First-principles data

crystal & space group & experiment & method & calculated smallest direct gap [eV] \\
\hline
zinc oxide & - & band gap = 3.2 eV (300 K) & GW (G0W0 from PBE) & 1.692 \\
GaAlIn2N4 & P3m1 & - & HSE06@PBE & 1.704 \\